hexagonal ReMoTe<sub>4</sub> in P-6m2, #187 (at 2 GPa) was studied in rVV10, where its volume equals 25.6 Å³ per atom.